Within r²SCAN, the N<sub>C</sub>–Mg<sub>Si</sub> pair in 4H-silicon carbide (P6<sub>3</sub>mc, no. 186) (4H polytype, -1 charge state, Si site with 4 C neighbors at 1.88–1.89 Å and C site with 4 Si neighbors at 1.88–1.90 Å) is found to have a Bader charge of Si (mean over 3 atoms 2.3 Å from the defect's centre) of 2.79 e, a Bader charge of C (mean over 3 atoms 2.6 Å from the defect's centre) of -2.76 e, a Bader charge of C (mean over 2 atoms 3.2 Å from the defect's centre) of -2.73 e, a Bader charge of Si (mean over 3 atoms 3.3 Å from the defect's centre) of 2.74 e, a Bader charge of C (mean over 2 atoms 3.6 Å from the defect's centre) of -2.74 e and a Bader charge of C (mean over 2 atoms 3.8 Å from the defect's centre) of -2.74 e.